DFT results

Compound	Space group	System	Method	Remark	Result
trigonal ordered In<sub>0.5</sub>Al<sub>0.5</sub>N	No. 156	-	PBE	-	average volume per atom 13.3 Å³/atom
monoclinic HfNbAs<sub>4</sub>	No. 8	-	revPBE	-	density of electronic states g(E) within roughly 0.2 eV on either side of the Fermi level 0.359 states/eV per atom
tetragonal CaBaTi<sub>2</sub>O<sub>6</sub>	No. 99	in the unit cell of CaPbTi<sub>2</sub>O<sub>6</sub>	PBEsol	-	average nearest-neighbour interatomic distance 2.029 angstrom; ⟨d<sub>NN</sub>⟩ (Ba site, 8-fold coordination) 2.744 angstrom
monoclinic LaHO<sub>2</sub>	No. 11	biaxially strained by -3% in the (001) plane	r²SCAN	-	hole eff. mass (directional harmonic avg.) 3.066 m₀; E(ε) − E(0) 12.69 meV atom⁻¹; half-trace of the in-plane stress tensor (compression negative) -4.987 GPa
InPbSi	P63/mmc	-	PBEsol	-	E<sub>form</sub> 0.34 eV/atom
rhombohedral AgAsS<sub>2</sub>	No. 166	-	PBE	doubtful: the gap is so narrow that the bands may be inverted	hole eff. mass (directional harmonic avg.) 0.264 m₀
cubic Li<sub>2</sub>AgIn	No. 225	-	LDA	-	E<sub>form</sub> -0.31 eV/atom
monoclinic La<sub>2</sub>Y<sub>2</sub>N<sub>3</sub>F<sub>3</sub>	No. 6	-	SevenNet-0 (machine-learned potential)	without LO-TO splitting	highest-frequency Γ mode without LO–TO splitting 580 cm-1